DFT results

Calculations on Os on Al's site in alpha-Al2O3 in R-3c (in its lowest form at each charge) with HSE06 hybrid DFT (remark: the supercell may bias an open shell's anisotropy; not checked against measurements) yield a lowest principal value of the force dipole tensor at defect charge q = +1, Fermi level at the top of the valence band (positive when it dilates the crystal) of 7.6 eV, an intermediate principal value of the elastic dipole tensor (positive = expansive) for charge state +1, Fermi level at the VBM of 10.1 eV and a largest principal value of the elastic dipole tensor in charge state +1 with the Fermi level at the VBM (positive for lattice expansion) of 16.6 eV.

With DD-r2SCAN, we obtain for a boron–oxygen defect pair (B_Si–O_N) in Si2N2O in Cmc21 (in its lowest form at each charge) (remark: the pair may not be bound; not checked against measurements) a lowest principal value of the force dipole tensor at defect charge q = -2, Fermi level at the top of the valence band (positive when it dilates the crystal) of -14.2 eV, an intermediate principal value of the elastic dipole tensor (positive = expansive) for charge state -2, Fermi level at the VBM of 4.6 eV and a largest principal value of the elastic dipole tensor in charge state -2 with the Fermi level at the VBM (positive for lattice expansion) of 14.1 eV.